DFT results

According to r2SCAN on HSE06 geometries, an Os atom occupying a Hf lattice site in monoclinic HfO2 (charge 0, spin 1, about C1 symmetry, nucleus: Hf with 7 O at 2.04 to 2.22 Å, 3.17 Å from the atom with the most spin) has a spin-up minus spin-down electron count in the atom's Voronoi cell of 0.002 electrons.

At the r2SCAN on HSE06 geometries level, a Co atom occupying a Si lattice site in 3C-SiC (space group #216) (3C polytype, charge -1, spin 2, about D2d symmetry, nucleus: Si with 4 C at 1.85 to 1.90 Å, 3.07 Å from the atom with the most spin, mean of 4 alike) shows a spin-up minus spin-down electron count in the atom's Voronoi cell of 0.024 electrons.

According to HSE06 hybrid DFT, the N-Al pair (N_{O}–Al_{Zr}) in ZrHfO4 (space group #7) (polar orthorhombic phase, Hf and Zr in alternate (001) planes, charge +3, spin 1/2, on the O site with 1 Hf and 2 Zr at a mean 2.11 Å, about C1 symmetry, nucleus: Hf with 7 O at 2.10 to 2.25 Å, 3.17 Å from the atom with the most spin) has a spin-up minus spin-down electron count in the atom's Voronoi cell of 0.004 electrons, a spin-up minus spin-down p occupation in the atom's PAW sphere of 0.001 electrons and a d contribution to the site's PAW-sphere spin magnetisation of 0.004 electrons.

According to PBEsol on HSE06 geometries, a Tc atom occupying a Zr lattice site in monoclinic ZrO2 (space group #14) (charge 0, spin 3/2, about C1 symmetry, nucleus: Zr with 7 O at 2.05 to 2.26 Å, 3.19 Å from the atom with the most spin) has a spin-up minus spin-down electron count in the atom's Voronoi cell of 0.007 electrons.